Calculated properties

Crystal	Space group	Case	Functional	Remark	Overall reaction energy, normalized per atom removed [eV]
5-coordinate surface site on α-AlF3(01-12)	-	reaction Al* + 3 F* + 2 H2(g) → Al vacancy + AlH2F(g) + 2 HF(g) at a top Al atom (originally bonded to 5 F), cell area 1.92 nm²	ωB97M-V//r2SCAN+rVV10	r2SCAN+rVV10 missed its lab check on which materials etch	8.72
(100) HfF4	-	reaction Hf* + 4 F* + SiH4(g) → Hf vacancy + HfHF3(g) + SiH3F(g) at a top Hf atom (originally bonded to 6 F), cell area 1.52 nm²	RPBE//r2SCAN+rVV10	r2SCAN+rVV10 missed its lab check on which materials etch	1.82
fluorinated m-ZrO2(-111) with 18.0 F/nm²	-	reaction Zr* + 4 F* + H(Me2amd)(g) → Zr vacancy + ZrF3(Me2amd)(g) + HF(g) (Me2amd = N,N'-dimethylacetamidinate) at a top Zr atom (originally bonded to already come out onto the surface, 6.4 Å from its site, and has 6 F), on a reconstructed surface, cell area 1.33 nm²	rev-vdW-DF2//r2SCAN+rVV10	r2SCAN+rVV10 missed its lab check on which materials etch; the surface has many rebuilt forms, and lower ones may exist; the surface is metastable, as it has a lower form	2.35
crystalline ZrF4	C2/c	etch reaction ZrF4(s) + CH3CN(g) → ZrF4(CH3CN)(g)	HSE06-D3(BJ)//r2SCAN+rVV10	only r2SCAN+rVV10 has a lab check's verdict	1.53
crystalline ZrF4	C2/c	etch reaction ZrF4(s) + 2 HBr(g) → ZrF2Br2(g) + 2 HF(g)	r2SCAN+rVV10	-	2.95
fluorinated α-Al2O3(0001), with 10.2 F per nm²	-	reaction Al* + 3 F* + PMe3(g) → Al vacancy + AlF3(PMe3)(g) at a top Al atom (originally bonded to 3 F and 3 O), in a rebuilt form of the surface, 1.37 nm² cell	ωB97M-V//r2SCAN+rVV10	not checked against measurements; the starting site has a lower form; the surface has many rebuilt forms, and lower ones may exist	3.05
amorphous HfO2 with 6.7 F per nm²	-	reaction Hf* + 4 F* + 2 HNMe2(g) → Hf vacancy + HfF2(NMe2)2(g) + 2 HF(g) at a top Hf atom (originally bonded to 5 F and 1 O), 1.19 nm² cell	RPBE//r2SCAN+rVV10	r2SCAN+rVV10 missed its lab check on which materials etch; one patch of a glass that a learned potential made; the surface is metastable, as it has a lower form	3.95
crystalline Ga2O3	C2/m	etch reaction 1/2 Ga2O3(s) + 3 HCl(g) + 2 CO(g) → GaCl3(CO)2(g) + 1.5 H2O(g)	HSE06-D3(BJ)//r2SCAN+rVV10	only r2SCAN+rVV10 has a lab check's verdict	-0.65